formula	symmetry	case	functional	remark	result
ordered SnS1.25Se0.75	Cm, No. 8	-0.5% biaxial strain in the (001) plane	GGA-PBE	-	energy relative to the unstrained cell 0.336 meV/atom; mean in-plane stress, positive in tension -0.416 GPa
NaCuSe	P4/nmm, No. 129	+1% uniaxial strain along [110]	GGA-PBEsol	-	energy relative to the unstrained cell 0.206 meV/atom; uniaxial stress, positive in tension 0.420 GPa
hexagonal-diamond Ge	P63/mmc	-0.75% uniaxial strain along [11-20]	GGA-PBE	-	energy relative to the unstrained cell 0.528 meV/atom; uniaxial stress, positive in tension -0.915 GPa
TiSn3S4Se4	C2/m, No. 12	-2.4% uniaxial strain along [001]	r²SCAN	-	energy relative to the unstrained cell 4.036 meV/atom; uniaxial stress, positive in tension -2.121 GPa
VW	Cmmm, No. 65	+2% biaxial strain in the (001) plane, other dimensions held	r²SCAN	doubtful: it includes the strain energy of another functional's geometry	energy relative to the unstrained cell -0.093 meV/atom
ordered Sb2S1.5Se1.5	-	ultrathin sheet, +1% biaxial strain in its plane	GGA-PBEsol	-	energy relative to the unstrained cell 0.897 meV/atom; mean in-plane stress, positive in tension 0.422 N/m
TiSnS4	-	ultrathin sheet, +3% biaxial strain in its plane	r²SCAN	-	energy relative to the unstrained cell 18.42 meV/atom; mean in-plane stress, positive in tension 2.489 N/m
ScInB2O6	R-3, No. 148	-2.4% uniaxial strain along [1-100]	PET-MAD-S 1.6 (machine-learned potential)	-	energy relative to the unstrained cell 4.421 meV/atom; uniaxial stress, positive in tension -5.716 GPa